r²SCAN gives orthorhombic TiNiRuIr (Pmmm) a real part of the relative permittivity at 633 nm of 9.7 and an imaginary part of the relative permittivity at 633 nm of 43.